SiO2 on Si0.5Ge0.5(001) strained to Si, O atom (bonded to 3 Si at 1.76 to 1.87 Å; 2.6 Å from the defect's centre; 1.6 Å into the Si0.5Ge0.5 from the interface) at interstitial H (charge +1; 0.4 Å into the amorphous SiO2 from the interface) in a stack by HSE06 ΔSCF (remark: atoms' shifts narrowly missed their lab check; one small model of the interface; the alloy is an ordered stand-in; includes a wider rearrangement of the stack) -> core-level O 1s binding-energy shift (relative to the same atom without the defect) 2.12 eV
HfO2/Si(001) stack, added O atom (bonded to 1 Si at 1.60 Å and 1 Hf at 2.08 Å with an angle of 162°; 0.6 Å into the amorphous HfO2 from the interface) at a Si dangling bond (backed by three Si) with added O (charge -1; 0.1 Å into the amorphous HfO2 from the interface) in a stack by HSE06 ΔSCF (remark: atoms' shifts narrowly missed their lab check; one small model of the interface) -> core-level O 1s binding-energy shift (relative to the mean line inside the amorphous HfO2 without the defect) -1.08 eV
SiO2/Si(001) (biaxial strain: 1.5%, compressive), O atom (bonded to 1 Si at 1.53 Å; 0.0 Å from the defect's centre; 5.4 Å into the amorphous SiO2 from the interface) at an O dangling bond (backed by one Si) (charge -1; 5.4 Å into the amorphous SiO2 from the interface) in a stack by r2SCAN ΔSCF on HSE06 geometries (remark: atoms' shifts narrowly missed their lab check; one small model of the interface) -> core-level O 1s binding-energy shift (relative to the mean line inside the amorphous SiO2 without the defect) -5.40 eV
monoclinic hafnium oxide (P2_1/c, no. 14), cobalt at an interstitial site, charge -1, atom: O with 1 Co at 1.88 Å and 3 Hf at 2.07 to 2.18 Å, 1.9 Å from the defect by PBEsol ΔSCF on r2SCAN geometries (remark: such values missed their lab check) -> core-level O 1s binding-energy shift (relative to the same site in the perfect crystal) 0.53 eV, core-level O 1s binding-energy shift (relative to the mean over O's sites in the perfect crystal) 0.29 eV
amorphous In-Ga oxide (In:Ga = 1:1), O atom (neighbours Ga at 1.86 Å (which has 5 O), In at 2.07 Å (4 O), In at 2.16 Å (5 O); 2.78 Å from the defect) at an O vacancy (charge 0; the missing O was bonded to 3 In and 1 Ga; nearest metals Ga at 1.6 Å, In at 2.1 Å, In at 2.3 Å, In at 2.6 Å and In at 3.2 Å) by HSE06 ΔSCF on r2SCAN geometries (remark: not checked against measurements; a learned potential made the glass) -> core-level O 1s binding-energy shift (relative to its element's mean in the defect-free film) -0.17 eV
amorphous multicomponent oxide with In, Ga and Zn cations in a mole ratio of 2:1:2, O atom (of a hydroxyl; neighbours Zn at 2.03 Å (which has 4 O), In at 2.15 Å (6 O), In at 2.29 Å (6 O); H at 1.011 Å; 1.01 Å from the defect) at interstitial H (charge +1; as a hydroxyl; nearest metals In at 2.6 Å, Zn at 2.7 Å, In at 2.7 Å, Ga at 2.7 Å and In at 3.0 Å) by HSE06 ΔSCF on r2SCAN geometries (remark: a learned potential made the glass; without the cell's charged background, about 0.2 eV higher per unit of positive charge) -> core-level O 1s binding-energy shift (relative to its element's mean in the defect-free film) 1.25 eV
amorphous HfO2 on amorphous InGaZnO4, O atom (bonded to 1 O at 1.48 Å and 3 Hf at 2.18 to 2.66 Å; 5.3 Å from the defect's centre; 4.0 Å into the amorphous HfO2 from the interface) at an O vacancy with added 2 F (charge +2; 0.9 Å into the amorphous HfO2 from the interface) in a stack by HSE06 ΔSCF (remark: atoms' shifts narrowly missed their lab check; one small model of the interface; includes a wider rearrangement of the stack; atoms move off their sites) -> core-level O 1s binding-energy shift (relative to the mean line inside the amorphous HfO2 without the defect) 2.69 eV
o-Hf0.5Zr0.5O2(100)/a-SiO2 heterostructure, O atom (bonded to 1 Al at 1.74 Å and 1 Zr at 1.89 Å with an angle of 126°; bonded to the added Al; 0.5 Å into the orthorhombic Hf0.5Zr0.5O2 from the interface) at an O vacancy with 2 Al in place of Hf and Zr beside it (charge -2; 1.0 Å into the orthorhombic Hf0.5Zr0.5O2 from the interface) in a stack by PBEsol ΔSCF on HSE06 geometries (remark: atoms' shifts narrowly missed their lab check; one small model of the interface; the alloy is an ordered stand-in) -> core-level O 1s binding-energy shift (relative to the same atom without the defect) -0.56 eV, initial-state part of the O 1s shift (relative to the same atom without the defect) -0.91 eV, final-state (screening) part of the O 1s shift (relative to the same atom without the defect) 0.35 eV
amorphous HfO2 film on a monolayer of MoS2, O atom (bonded to 3 Hf at 2.15 to 2.31 Å; 0.0 Å from the defect's centre; 2.0 Å into the amorphous HfO2 from the interface) at an O dangling bond (backed by three Hf) (charge -1; 2.0 Å into the amorphous HfO2 from the interface) in a stack by r2SCAN ΔSCF on HSE06+D3(BJ) geometries (remark: atoms' shifts narrowly missed their lab check; one small model of the interface) -> core-level O 1s binding-energy shift (relative to the mean line inside the amorphous HfO2 without the defect) -0.67 eV
amorphous ZrO2 on an amorphous Al2O3 substrate, O atom (bonded to 2 Zr at 1.97 to 2.00 Å with an angle of 142°; 5.4 Å from the defect's centre; 5.1 Å into the amorphous ZrO2 from the other interface) at an O vacancy (charge 0; 1.8 Å into the amorphous ZrO2 from the interface) in a stack by r2SCAN ΔSCF on HSE06 geometries (remark: atoms' shifts narrowly missed their lab check; one small model of the interface) -> core-level O 1s binding-energy shift (relative to the same atom without the defect) -0.06 eV
amorphous HfO2 on an amorphous SiO2 substrate, O atom (bonded to 3 Hf at 2.04 to 2.11 Å; 3.1 Å from the defect's centre; 2.1 Å into the amorphous HfO2 from the interface) at interstitial H (charge -1; 5.2 Å into the amorphous HfO2 from the interface) in a stack by PBEsol ΔSCF on HSE06 geometries (remark: atoms' shifts narrowly missed their lab check; one small model of the interface; includes a wider rearrangement of the stack) -> core-level O 1s binding-energy shift (relative to the mean line inside the amorphous HfO2 without the defect) -0.25 eV, initial-state part of the O 1s shift (relative to the mean line inside the amorphous HfO2 without the defect) -0.31 eV, final-state (screening) part of the O 1s shift (relative to the mean line inside the amorphous HfO2 without the defect) 0.06 eV
rhombohedral perovskite lanthanum aluminate, substitutional hafnium impurity at the aluminum site next to a lanthanum monovacancy, charge -2, atom: O with 2 Al at 1.87 to 1.88 Å and 3 La at 2.59 to 2.66 Å, 2.7 Å from the defect by PBEsol ΔSCF on r2SCAN geometries (remark: such values missed their lab check) -> core-level O 1s binding-energy shift (relative to the perfect crystal) -0.49 eV
hydroxylated α-Al2O3(0001) (15.3 bridging OH/nm²), O atom (in a molecule with no bond to the surface; bonded to C and Si; one of 3 alike) of intact adsorbed (3-aminopropyl)triethoxysilane, surface coverage 0.73 nm⁻² by r2SCAN ΔSCF on r2SCAN+rVV10 geometries (remark: not checked against measurements) -> core-level O 1s binding-energy shift (relative to O bonded to C and Si in gaseous APTES) -0.11 eV, initial-state part of the O 1s shift (relative to O bonded to C and Si in gaseous APTES) 0.55 eV, final-state (screening) part of the O 1s shift (relative to O bonded to C and Si in gaseous APTES) -0.66 eV
SiO2 with an underlying Si3N4 layer, O atom (bonded to 2 Si at 1.60 to 1.61 Å with an angle of 130°; 5.0 Å from the defect's centre; 1.5 Å into the amorphous SiO2 from the interface) at an O vacancy (charge 0; 5.1 Å into the amorphous SiO2 from the interface) in a stack by PBEsol ΔSCF on HSE06 geometries (remark: atoms' shifts narrowly missed their lab check; one small model of the interface) -> core-level O 1s binding-energy shift (relative to the same atom without the defect) -0.06 eV, initial-state part of the O 1s shift (relative to the same atom without the defect) -0.03 eV, final-state (screening) part of the O 1s shift (relative to the same atom without the defect) -0.03 eV
amorphous Al2O3 on β-Ga2O3(-201), O atom (bonded to 1 Al at 1.78 Å and 2 Ga at 1.85 to 2.02 Å; 1.9 Å from the defect's centre; 0.7 Å into the amorphous Al2O3 from the interface) at an O vacancy (charge +2; 0.8 Å into the β-Ga2O3 from the interface) in a stack by PBEsol ΔSCF on HSE06 geometries (remark: atoms' shifts narrowly missed their lab check; one small model of the interface; the glass has partly ordered; includes a wider rearrangement of the stack) -> core-level O 1s binding-energy shift (relative to the same atom without the defect) 0.54 eV, initial-state part of the O 1s shift (relative to the same atom without the defect) 0.65 eV, final-state (screening) part of the O 1s shift (relative to the same atom without the defect) -0.11 eV
amorphous In-Ga oxide (In:Ga = 1:5), O atom (neighbours Ga at 1.88 Å (which has 4 O), Ga at 1.92 Å (4 O), In at 2.25 Å (5 O); H at 2.25 Å; 2.25 Å from the defect) at interstitial H (charge -1; as H on metal; nearest metals Ga at 1.7 Å, In at 1.8 Å, Ga at 2.3 Å, In at 2.8 Å and Ga at 3.6 Å) by r2SCAN ΔSCF (remark: not checked against measurements; a learned potential made the glass; usually not the lowest form at this charge; without the cell's charged background, about 0.2 eV higher per unit of positive charge) -> core-level O 1s binding-energy shift (relative to its element's mean in the defect-free film) -0.40 eV
amorphous multicomponent oxide with In, Ga and Zn cations in a mole ratio of 2:1:3, O atom (neighbours Zn at 1.89 Å (which has 4 O), Zn at 1.92 Å (4 O), In at 2.15 Å (5 O); 3.09 Å from the defect) at an O vacancy holding one H (charge -1; as H on metal; the missing O was bonded to 2 In and 2 Zn; nearest metals In at 2.2 Å, In at 2.3 Å, Zn at 2.4 Å, Ga at 2.9 Å and Zn at 3.0 Å) by r2SCAN ΔSCF (remark: not checked against measurements; a learned potential made the glass; it may ionize in a larger cell; metals trap two of the electrons, and in HSE06 such forms are almost never as stable as charge +1; without the cell's charged background, about 0.2 eV higher per unit of positive charge) -> core-level O 1s binding-energy shift (relative to its element's mean in the defect-free film) -0.49 eV
tetragonal tin monoxide, substitutional yttrium impurity at the tin site next to a substitutional yttrium impurity at the tin site, charge +2, atom: O with 2 Y at 2.12 to 2.19 Å, 1 Sn at 2.20 Å and 1 O at 2.70 Å, part of the defect by PBEsol ΔSCF on r2SCAN geometries (remark: such values missed their lab check) -> core-level O 1s binding-energy shift (relative to the perfect crystal) -0.11 eV
hydroxylated monoclinic ZrO2(-111) surface (4.5 bridging OH/nm²), O atom (bonded to O and 3 Zr of the surface) of adsorbed atomic O, surface coverage 0.75 nm⁻² by PBEsol ΔSCF on r2SCAN+rVV10 geometries (remark: not checked against measurements; a bond of the surface opens; less sure, as electrons probably drifted into a level that the hole pulls down) -> core-level O 1s binding-energy shift (relative to O bonded to 2 H in gaseous H2O) -2.75 eV
a-InZnO (In:Zn = 1:5), O atom (neighbours Zn at 2.00 Å (which has 5 O), Zn at 2.02 Å (5 O), Zn at 2.06 Å (4 O), Zn at 2.17 Å (5 O), In at 2.17 Å (6 O)), pristine, quenched model 3 by HSE06 ΔSCF on r2SCAN geometries (remark: not checked against measurements; a learned potential made the glass) -> core-level O 1s binding-energy shift (relative to its element's mean in the defect-free film) -0.66 eV
HZO (HfZrO4) (Pc, no. 7), substitutional yttrium impurity at the hafnium site next to hydrogen at an interstitial site, polar orthorhombic phase, Hf and Zr in alternate (001) planes, charge 0, atom: O with 1 Zr at 2.06 Å, 1 Hf at 2.09 Å and 1 Y at 2.15 Å, 2.1 Å from the defect by HSE06 ΔSCF on r2SCAN geometries (remark: such values missed their lab check) -> core-level O 1s binding-energy shift (relative to the same site in the perfect crystal) -0.25 eV, core-level O 1s binding-energy shift (relative to the mean over O's sites in the perfect crystal) -0.49 eV
a-InZnO (In:Zn = 1:1), O atom (neighbours Zn at 1.97 Å (which has 4 O), In at 2.09 Å (4 O), In at 2.16 Å (6 O), Zn at 2.23 Å (4 O); 2.84 Å from the defect) at an O vacancy (charge 0; the missing O was bonded to 3 In; nearest metals In at 2.0 Å, In at 2.3 Å, In at 2.6 Å, Zn at 3.2 Å and Zn at 3.3 Å) by LAK ΔSCF on r2SCAN geometries (remark: not checked against measurements; a learned potential made the glass; it may ionize in a larger cell) -> core-level O 1s binding-energy shift (relative to its element's mean in the defect-free film) 0.06 eV
a-InZnO (In:Zn = 5:1), O atom (neighbours In at 2.08 Å (which has 5 O), In at 2.09 Å (5 O), Zn at 2.18 Å (5 O), In at 2.38 Å (5 O); 1.88 Å from the defect) at an O vacancy (charge +2; the missing O was bonded to 2 In and 1 Zn; nearest metals Zn at 2.3 Å, In at 2.3 Å, In at 2.5 Å, Zn at 3.0 Å and Zn at 3.1 Å) by LAK ΔSCF on r2SCAN geometries (remark: not checked against measurements; a learned potential made the glass; without the cell's charged background, about 0.2 eV higher per unit of positive charge) -> core-level O 1s binding-energy shift (relative to its element's mean in the defect-free film) 0.64 eV
Ga2O3 in the amorphous phase, O atom (neighbours Ga at 1.84 Å (which has 4 O), Ga at 1.86 Å (4 O), Ga at 1.87 Å (3 O); 2.72 Å from the defect) at interstitial H (charge -1; as H on metal; nearest metals Ga at 1.5 Å, Ga at 2.6 Å, Ga at 2.6 Å, Ga at 2.7 Å and Ga at 3.4 Å) by r2SCAN ΔSCF (remark: not checked against measurements; a learned potential made the glass; usually not the lowest form at this charge; without the cell's charged background, about 0.2 eV higher per unit of positive charge) -> core-level O 1s binding-energy shift (relative to its element's mean in the defect-free film) 0.08 eV